Calculations on zirconium-site niobium (11-fold site) in trigonal Bi2AuZr6 [P31m, trigonal] (substitution level 1/18) with DFT (r2SCAN) yield a substitution energy of 1.2 eV.